WCl5 adsorbed on bare Rh(111), coverage 1.01 per nm², reacted: split into WCl4 (on Rh) and Cl (on Rh), 1 W-Cl bond opened
functional: r²SCAN+rVV10
remark: this method missed its lab check; the clean slab may have lower forms; other products may be lower
reactive adsorption energy from the gas (negative if exothermic): -4.91 eV

MeSH adsorbed on bare Si(100), with buckled dimers (p(2×2)), coverage 0.85 per nm², reacted: split into CH3S (on Si) and H (on Si), 1 S-H bond opened
functional: ωB97M-V//r²SCAN+rVV10
remark: the same calculation in r2SCAN+rVV10 missed its lab check; other products may be lower
reactive adsorption energy from the gas (negative if exothermic): -2.87 eV

acetylacetone (enol) adsorbed on bare β-Si3N4(0001), coverage 0.67 per nm², reacted: split into C5H7O2 (on N and Si) and H (on N), 1 O-H bond opened
functional: RPBE-D3//r²SCAN+rVV10
remark: not checked against measurements; the surface is metastable, as it has a lower form; other products may be lower
reactive adsorption energy from the gas (negative if exothermic): -6.22 eV

tricarbonyl(2,3-dimethylbutadiene)ruthenium adsorbed on bare W(110), coverage 0.88 per nm², reacted: split into RuC8H10O2 (on W) and CO (on W), 1 Ru-C bond opened
functional: vdW-DF2
remark: the same calculation in r2SCAN+rVV10 missed its lab check; other products may be lower
reactive adsorption energy from the gas (negative if exothermic): -3.11 eV

F$_2$ adsorbed on germanium (100)-(2×1) terminated with one H per dimer atom, coverage 0.78 per nm², reacted: split into HF (with H from the surface, unbound) and F (on Ge), 1 F-F bond opened
functional: r²SCAN+rVV10
remark: not checked against measurements
reactive adsorption energy from the gas (negative if exothermic): -6.57 eV

hexafluoroacetylacetone (enol) adsorbed on dried amorphous SiO2, with strained, exposed Si and 1.4 free OH per nm², coverage 0.69 per nm², reacted: split into C5HO2F6 (on Si) and H (on O), 1 O-H bond opened
functional: ωB97M-V//r²SCAN+rVV10
remark: the same calculation in r2SCAN+rVV10 missed its lab check; one small patch, and a learned potential made the glass; the surface is metastable, as it has a lower form; other products may be lower
reactive adsorption energy from the gas (negative if exothermic): -2.71 eV

MoO$_2$Cl$_2$ on 2×1-reconstructed Si$_{0.5}$Ge$_{0.5}$(100) with both atoms of each dimer capped by one H, coverage 0.82 per nm², reacted: split into MoOHCl2 (with H from the surface, on Ge) and O (on Si), 1 Mo-O bond opened
functional: RPBE-D3//r²SCAN+rVV10
remark: not checked against measurements; one random arrangement of the alloy; other products may be lower
reactive adsorption energy from the gas (negative if exothermic): -0.75 eV

BCl$_3$ adsorption complex on clean Ir(111), coverage 0.98 per nm², reacted: split into BCl2 (on Ir) and Cl (on Ir), 1 B-Cl bond opened
functional: r²SCAN+rVV10
remark: this method missed its lab check; other products may be lower
reactive adsorption energy from the gas (negative if exothermic): -1.71 eV

Si$_2$H$_6$ adsorbate on the unpassivated Ta-terminated θ-TaN(0001) surface, coverage 1.12 per nm², reacted: split into 2 × SiH3 (on Ta), 1 Si-Si bond opened
functional: vdW-DF2
remark: the same calculation in r2SCAN+rVV10 missed its lab check; the surface is metastable, as it has a lower form; other products may be lower
reactive adsorption energy from the gas (negative if exothermic): -3.70 eV

SiH2(NEt2)2 adsorbed on amorphous InGaZnO4 with 6.9 OH per nm², coverage 0.43 per nm², reacted: SiC8H23N2 (with H from the surface, on Ga and O)
functional: HSE06-D3//r²SCAN+rVV10
remark: not checked against measurements; one small patch, and a learned potential made the glass; the surface is metastable, as it has a lower form; other products may be lower
reactive adsorption energy from the gas (negative if exothermic): -2.07 eV

AlN(10$\bar{1}$0) with one OH on each top Al and one H on each top N, with adsorbed SiCl$_4$, coverage 1.08 per nm², reacted: split into SiCl3 (on O) and Cl (unbound), 1 Si-Cl bond opened
functional: RPBE-D3//r²SCAN+rVV10
remark: not checked against measurements; the surface is metastable, as it has a lower form; other products may be lower
reactive adsorption energy from the gas (negative if exothermic): -1.18 eV

SiBr4 adsorbed on bare NiAl(110), coverage 1.08 per nm², reacted: split into SiBr3 (on Al and Ni) and Br (on Al and Ni), 1 Br-Si bond opened
functional: vdW-DF2
remark: the same calculation in r2SCAN+rVV10 missed its lab check; other products may be lower
reactive adsorption energy from the gas (negative if exothermic): -1.20 eV

acetylacetone (enol) adsorbed on bare monoclinic ZrO2(-111), coverage 0.75 per nm², reacted: split into C5H7O2 (on Zr) and H (on O), 1 O-H bond opened
functional: RPBE-D3//r²SCAN+rVV10
remark: other products may be lower
reactive adsorption energy from the gas (negative if exothermic): -2.06 eV

SiCl$_4$ on the bare 4H-SiC(11$\bar{2}$0) surface, coverage 0.93 per nm², reacted: split into SiCl3 (on C and Si) and Cl (on Si), 1 Si-Cl bond opened
functional: ωB97M-V//r²SCAN+rVV10
remark: the same calculation in r2SCAN+rVV10 missed its lab check; other products may be lower
reactive adsorption energy from the gas (negative if exothermic): -3.41 eV

HCl on GaN(0001) with 0.75 F per top Ga atom, coverage 0.95 per nm², reacted: split into Cl (on Ga) and H (on F), 1 Cl-H bond opened
functional: RPBE-D3//r²SCAN+rVV10
remark: not checked against measurements; the slab has an unscreened polarization field; other products may be lower
reactive adsorption energy from the gas (negative if exothermic): -1.11 eV

AsH$_3$ on clean NiSi(010) (Pnma setting, b the shortest axis), coverage 0.89 per nm², reacted: split into AsH (on Ni and Si) and 2 × H (on Si), 2 As-H bonds opened
functional: vdW-DF2
remark: not checked against measurements; the thin slab distorts; the surface is metastable, as it has a lower form; other products may be lower
reactive adsorption energy from the gas (negative if exothermic): -1.65 eV

HfCp2Me2 adsorbed on bare Cu2O(111), coverage 0.81 per nm², reacted: split into HfC11H13 (on Cu and O) and CH3 (on Cu), 1 Hf-C bond opened
functional: RPBE-D3//r²SCAN+rVV10
remark: not checked against measurements; the surface is metastable, as it has a lower form; other products may be lower
reactive adsorption energy from the gas (negative if exothermic): -2.96 eV

SnCl$_4$ adsorption complex on clean Co(0001), coverage 1.19 per nm², reacted: split into Sn (on Co) and 4 × Cl (on Co), 4 Sn-Cl bonds opened
functional: rev-vdW-DF2
remark: the same calculation in r2SCAN+rVV10 missed its lab check
reactive adsorption energy from the gas (negative if exothermic): -5.36 eV

H$_2$O/m-HfO$_2$($\bar{1}$11) (clean surface), coverage 0.76 per nm², reacted: split into OH (on Hf) and H (on O), 1 O-H bond opened
functional: ωB97M-V//r²SCAN+rVV10
remark: other products may be lower
reactive adsorption energy from the gas (negative if exothermic): -1.68 eV

NH3 adsorbed on zinc-blende ZnS(110), with one H2S for each top Zn, a third of them split into SH and H, coverage 0.82 per nm², reacted: NH4 (with H from the surface, unbound)
functional: ωB97M-V//r²SCAN+rVV10
remark: not checked against measurements; the surface is metastable, as it has a lower form; other products may be lower
reactive adsorption energy from the gas (negative if exothermic): -0.78 eV

O$_3$ adsorbed on Ru(0001)-(2×2)-O with 0.25 ML O in hcp hollows, coverage 0.99 per nm², reacted: split into O (on Ru) and O2 (on Ru), 1 O-O bond opened
functional: rev-vdW-DF2
remark: not checked against measurements; other products may be lower
reactive adsorption energy from the gas (negative if exothermic): -5.86 eV

SiH2(NEt2)2 adsorbed on TiN(111), with a full layer of O in the places of the next N, coverage 0.68 per nm², reacted: its Si on 1 O, rearranged, and in the adsorbate 1 Si-H bond opened and 1 N-H bond formed
functional: vdW-DF2
remark: not checked against measurements; an idealized termination; other products may be lower
reactive adsorption energy from the gas (negative if exothermic): -1.86 eV

MoF$_6$ on O-precovered Mo(110) (half monolayer, threefold hollows, 2×1 periodicity), coverage 0.89 per nm², reacted: split into MoF4 (on Mo and O) and 2 × F (on Mo), 2 Mo-F bonds opened
functional: rev-vdW-DF2
remark: not checked against measurements; other products may be lower
reactive adsorption energy from the gas (negative if exothermic): -2.43 eV

SiCl$_4$/In$_{0.5}$Ga$_{0.5}$As(110) adsorption system with a bare substrate, coverage 0.69 per nm², reacted: split into SiCl3 (on As) and Cl (on Ga), 1 Si-Cl bond opened
functional: HSE06-D3//r²SCAN+rVV10
remark: the same calculation in r2SCAN+rVV10 missed its lab check; the alloy is an ordered stand-in; other products may be lower
reactive adsorption energy from the gas (negative if exothermic): -1.70 eV